Formula & Symmetry & System & Functional & Remark & Formation enthalpy [eV] \\
\hline
NbTi3C2Si2 & Pmm2 & neutral Si-on-Nb antisite, 32-atom cell, from the pure elements & GGA-PBEsol & - & 0.3 \\
rhombohedral In$_4$Te$_3$ (tetraindium tritelluride) & R$\bar{3}$m, no. 166 & neutral interstitial N atom, supercell size: 28 atoms, chemical potential limit: Te-rich & GGA-PBEsol & doubtful & 1.2 \\
rhombohedral GeSb$_2$Te$_4$ (GST124) & R3m, no. 160 & neutral Sb vacancy (site 2 of 2), 28-atom cell, chemical potentials of the pure elements & DFT-LDA & doubtful: it includes the strain energy of another functional's geometry & 1.3 \\
tetragonal C5 Pb1 Si4 & I$\bar{4}$, no. 82 & neutral Si self-interstitial, 30-atom cell, chemical potentials of the pure elements & GGA-PBEsol & - & 7.5 \\
trigonal Ga2 N1 P1 & P3m1, no. 156 & neutral N-on-P antisite (site 2 of 3), 36-atom cell, chemical potentials of the pure elements & PET-OMat-S+D3(BJ) (machine-learned potential) & - & -0.8 \\
trigonal Ag1 Al1 & P3m1, no. 156 & neutral Ag vacancy (site 1 of 4), supercell size: 32 atoms, chemical potential limit: Ag-rich & GGA-PBEsol & - & 1.0 \\
cubic Al9 Co7 & Pm$\bar{3}$m, no. 221 & neutral Al-on-Co antisite (site 2 of 3), supercell size: 32 atoms, chemical potential limit: Co-rich & optB86b-vdW & doubtful: it includes the strain energy of another functional's geometry & 2.4 \\
tetragonal Hf3 O8 Zr1 & I$\bar{4}$2m, no. 121 & neutral Hf-on-Zr antisite, 48-atom cell, chemical potentials of the pure elements & r2SCAN meta-GGA & doubtful & -0.1 \\
monoclinic Ag1 Al2 Cu1 & P2/m, no. 10 & neutral Cu vacancy, 32-atom cell, chemical potentials of the pure elements & GGA-PBEsol & doubtful: it includes the strain energy of another functional's geometry & 0.8 \\
trigonal As2 Ga5 In1 Sb4 & P3m1, no. 156 & neutral Sb vacancy (site 4 of 4), 36-atom cell, chemical potentials of the pure elements & DFT-LDA & doubtful & 2.7 \\
In4P3Sb & Amm2 & neutral P-on-Sb antisite, 32-atom cell, from the pure elements & MACE-MPA-0 (machine-learned potential) & - & -0.5 \\
tetragonal Mg3 Mn1 Te4 & P$\bar{4}$m2, no. 115 & neutral Mn vacancy, 32-atom cell, chemical potentials of the pure elements & GGA-PBE & - & 1.7 \\
orthorhombic Al6 Cu5 Rh1 & Pmmm, no. 47 & neutral Rh-on-Cu antisite (next to 8 Al and 6 Cu), 24-atom cell, chemical potentials of the pure elements & r2SCAN meta-GGA & doubtful: it includes the strain energy of another functional's geometry & -2.2 \\
rhombohedral C2 Nb1 Ta1 & R$\bar{3}$m, no. 166 & neutral interstitial H atom, 28-atom cell, chemical potentials of the pure elements & PW91 & doubtful: it includes the strain energy of another functional's geometry & 1.9 \\
triclinic Cd5 S2 Te8 Zn5 & P1, no. 1 & neutral Zn vacancy (site 5 of 5), 40-atom cell, chemical potentials of the pure elements & DFT-LDA & doubtful & 1.9 \\
zincblende indium antimonide & F$\bar{4}$3m, no. 216 & neutral Sb-on-In antisite, supercell size: 32 atoms, chemical potential limit: In-rich & GGA-PBE & - & 1.5 \\
MgCdZn2O4 & Pm & neutral Cd-on-Mg antisite, 32-atom cell, from the pure elements & r2SCAN meta-GGA & - & 3.4 \\
antiperovskite Ca3SnO & Pm-3m & neutral Sn vacancy, 35-atom cell, from the pure elements & PET-MAD-S 1.6 (machine-learned potential) & - & 4.0 \\
tetragonal MgTa$_2$O$_6$ (magnesium tantalate) & P4$_2$/mnm, no. 136 & neutral Mg vacancy, 36-atom cell, chemical potentials of the pure elements & GGA-PBEsol & - & 9.1 \\
monoclinic Mo2 N3 Ru1 & Cc, no. 9 & neutral N vacancy (next to 5 Mo and 1 Ru), 36-atom cell, chemical potentials of the pure elements & GGA-PBEsol & - & 1.5 \\
trigonal As2 In3 Sb1 & P3m1, no. 156 & neutral In-on-Sb antisite, 24-atom cell, chemical potentials of the pure elements & GGA-PBE & doubtful: it includes the strain energy of another functional's geometry & 1.0 \\
monoclinic Ge3 N8 Si1 Sn2 & Cm, no. 8 & neutral N vacancy (site 5 of 6), 28-atom cell, chemical potentials of the pure elements & PET-OMAD-S (machine-learned potential) & - & 1.6 \\
hexagonal Rh1 Ru3 & P$\bar{6}$m2, no. 187 & neutral Rh vacancy, supercell size: 36 atoms, chemical potential limit: Ru-rich & SevenNet-0 (machine-learned potential) & - & 1.7 \\
wurtzite ZnO & P63mc & neutral Zn interstitial, 36-atom cell, Zn-rich & PET-OMat-S (machine-learned potential) & - & 3.7 \\
WVS2Se2 & P3m1 & neutral W vacancy, 24-atom cell, from the pure elements & r2SCAN+rVV10 & doubtful: it includes the strain energy of another functional's geometry & 5.5 \\
monoclinic O8 Ti3 Zr1 & Cm, no. 8 & neutral Zr-on-Ti antisite (site 2 of 3), 36-atom cell, chemical potentials of the pure elements & GGA-PBEsol & - & -1.0 \\
orthorhombic Hf1 Mo2 Si2 Zr1 & Pmc2$_1$, no. 26 & neutral interstitial O atom, 24-atom cell, chemical potentials of the pure elements & LAK & doubtful: it includes the strain energy of another functional's geometry & -2.3 \\
orthorhombic Ir2 O8 Ru1 Ti1 & Cmm2, no. 35 & neutral Ir vacancy (site 2 of 2), 24-atom cell, chemical potentials of the pure elements & GGA-PBE & - & 2.5 \\
CSi7 & Amm2 & neutral C vacancy, 32-atom cell, C-rich & DFT-LDA & doubtful: it includes the strain energy of another functional's geometry & 0.8 \\
orthorhombic BiSeI (bismuth selenoiodide) & Pnma, no. 62 & neutral I-on-Se antisite, 24-atom cell, chemical potentials of the pure elements & DFT-LDA & doubtful: it includes the strain energy of another functional's geometry & 0.0 \\
Cd5S3Se2 & Cm & neutral Cd-on-Se antisite (site 1 of 2), 30-atom cell, from the pure elements & r2SCAN meta-GGA & - & 4.0 \\
Sb4SSe3Te2 & P1 & neutral Te-on-Se antisite (site 1 of 3), 30-atom cell, from the pure elements & rev-vdW-DF2 & - & 0.3 \\